{"compound": "NiAs-type CuSn (11-20)", "space_group": "P63/mmc, No. 194", "system": "slab: large", "method": "DFT-r2SCAN", "r²SCAN ΔE_ads(H) [eV]": -0.02, "r²SCAN adsorption energy of CO [eV]": -0.75, "E_ads(H) − E_ads(CO) (r²SCAN) [eV]": 0.73}
{"compound": "yttrium tungsten carbide (YWC2)", "space_group": "Pnma, No. 62", "system": "(101) surface, slab: large", "method": "DFT-r2SCAN", "r²SCAN ΔE_ads(H) [eV]": -1.25}
{"compound": "scandium tungsten carbide (ScWC2)", "space_group": "P63/mmc, No. 194", "method": "DFT-r2SCAN", "r²SCAN ΔE_ads(H) [eV]": -1.47}
{"compound": "Ta-Fe-Ru compound TaFeRu2", "space_group": "Fm-3m, No. 225", "system": "(110) surface, slab: large", "method": "DFT-r2SCAN", "r²SCAN ΔE_ads(H) [eV]": -0.85}
{"compound": "Na2InCr2S6", "space_group": "C2/m", "system": "(001) surface, slab: large", "method": "DFT-r2SCAN", "r²SCAN ΔE_ads(H) [eV]": -0.48, "r²SCAN adsorption energy of OH [eV]": 0.50, "E_ads(H) − E_ads(OH) (r²SCAN) [eV]": -0.98}
{"compound": "cadmium rhodium oxide (CdRhO3)", "space_group": "R-3, No. 148", "system": "(0001) surface, slab: large", "method": "DFT-r2SCAN", "r²SCAN ΔE_ads(H) [eV]": -1.10, "r²SCAN adsorption energy of OH [eV]": 1.05, "E_ads(H) − E_ads(OH) (r²SCAN) [eV]": -2.15}
{"compound": "nickel copper boride (Ni5CuB6)", "space_group": "Amm2, No. 38", "system": "(131) surface, slab: large", "method": "DFT-r2SCAN", "r²SCAN ΔE_ads(H) [eV]": -0.49, "r²SCAN ΔE_ads(Cl) [eV]": -0.97, "r2SCAN-calculated ΔΔE_ads(H − Cl) [eV]": 0.47}
{"compound": "half-Heusler TiFeSb (111)", "system": "slab: large", "method": "DFT-r2SCAN", "r²SCAN ΔE_ads(H) [eV]": -1.09, "r²SCAN ΔE_ads(N) [eV]": -2.23, "r2SCAN-calculated ΔΔE_ads(H − N) [eV]": 1.14}
{"compound": "titanium niobium sulfide (TiNb3S6)", "space_group": "Pmma, No. 51", "system": "(100) surface, slab: large", "method": "DFT-r2SCAN", "r²SCAN ΔE_ads(H) [eV]": -0.42}
{"compound": "TmAl2Ge2", "space_group": "P-3m1", "system": "(01-12) surface, slab: large", "method": "DFT-r2SCAN", "r²SCAN ΔE_ads(H) [eV]": -0.45, "r²SCAN ΔE_ads(N) [eV]": -0.87, "r2SCAN-calculated ΔΔE_ads(H − N) [eV]": 0.43}
{"compound": "nickel zinc germanide (Ni4Zn3Ge)", "space_group": "C2/m, No. 12", "system": "(111) surface, slab: large", "method": "DFT-r2SCAN", "r²SCAN ΔE_ads(H) [eV]": -0.63, "r²SCAN ΔE_ads(O) [eV]": 0.30, "r2SCAN-calculated ΔΔE_ads(H − O) [eV]": -0.93}
{"compound": "hafnium germanide (HfGe)", "space_group": "Cmcm, No. 63", "system": "(010) surface, slab: large", "method": "DFT-r2SCAN", "r²SCAN ΔE_ads(H) [eV]": 0.33}
{"compound": "zirconium molybdenum nitride (Zr7MoN8)", "space_group": "Fm-3m, No. 225", "system": "(100) surface, slab: large", "method": "DFT-r2SCAN", "r²SCAN ΔE_ads(H) [eV]": -0.67}
{"compound": "titanium tungsten carbide (Ti3WC4)", "space_group": "Pm-3m, No. 221", "system": "(100) surface, slab: large", "method": "DFT-r2SCAN", "r²SCAN ΔE_ads(H) [eV]": -0.17}
{"compound": "YHfSb", "space_group": "I4/mmm", "system": "(001) surface, slab: large", "method": "DFT-r2SCAN", "r²SCAN ΔE_ads(H) [eV]": -0.49}
{"compound": "ruthenium boride (RuB2)", "space_group": "C2/m, No. 12", "system": "(310) surface", "method": "DFT-r2SCAN", "r²SCAN ΔE_ads(H) [eV]": -0.54, "r²SCAN ΔE_ads(S) [eV]": -1.91, "r2SCAN-calculated ΔΔE_ads(H − S) [eV]": 1.36}